Q: What does HSE06 hybrid DFT give for a neutral In-on-Al antisite (In_Al) in Sc3InAl2N6 [P-3m1] (supercell of 48 atoms)?
A: The calculated largest energy gap near the Fermi level is 2.410 eV and the calculated energy gap between occupied and unoccupied states is 2.410 eV.

Q: What does r2SCAN meta-GGA give for a neutral missing N atom (v_N) in LaAuN [P4/nmm] (supercell of 24 atoms)?
A: The N(E) within ~0.4 eV of E_F is 0.270 states/eV per atom.

Q: What does r2SCAN meta-GGA give for a neutral Mn vacancy (site 1 of 3) in Mn5Co6Ge [Immm] (24-atom cell)?
A: The average displacement of first-nearest-neighbor atoms away from the defect site is -0.122 angstrom and the largest host-atom relaxation distance is 0.190 angstrom.

Q: What does r2SCAN meta-GGA give for an ordered TlBr0.8I0.2(110) slab [I4/mmm] (film thickness 6.6 Å)?
A: The conduction band minimum below the vacuum level is 2.27 eV.

Q: What does PBEsol+DMFT give for O substituting for N (next to 6 Ta) in Ta2Nb2CN3 [P-3m1] (16.7% O)?
A: The largest lasting magnetic moment of any d shell in the paramagnetic regime is 0.067 μB and the highest instantaneous on-site magnetic moment of the d electrons is 1.643 μB.

Task: estimate the DFT (PBEsol) result for a FeF2(100) slab [C2/m] (film thickness 7.7 Å) (remark: not the ground state).
Answer: work function 5.62 eV

Q: What does r2SCAN meta-GGA give for a Sc-on-Ta substitution (Sc_Ta) (site 2 of 4) in Ta8RuAlC6 [P-6m2] (doped with 12.5% scandium)?
A: The a is 3.130 angstrom, the cell length c is 24.23 angstrom, the average distance from the dopant site to its 3 nearest neighbors is 2.228 angstrom and the lattice volume change on a per-atom basis is 1.948 %.

Task: estimate the OFR2 result for YSc4InN6 [Pm].
Answer: calculated largest energy gap near the Fermi level 0.668 eV and calculated energy gap between occupied and unoccupied states 0.668 eV

Q: What does HSE12 give for the (100) surface of HfTiS4 [P21] (11.6 Å film)?
A: The calculated direct band gap is 1.591 eV.

Task: estimate the MACE-MPA-0+D3(BJ) (machine-learned potential) result for Hf2PtS6 [C2/m].
Answer: atomic volume 20.4 Å³ per atom

Task: estimate the MACE-MPA-0+D3(BJ) (machine-learned potential) result for ordered In0.5Ga0.5Se0.75Te0.25 [Pm].
Answer: Hill shear modulus 16.52 GPa, VRH Young's modulus 41.35 GPa and ν_VRH 0.252

Task: estimate the HSE06 hybrid DFT result for a neutral missing Au atom (v_Au) in Hf3IrAu2Al3 [P31m] (supercell of 27 atoms).
Answer: N(E) within ~0.4 eV of E_F 0.389 states/eV per atom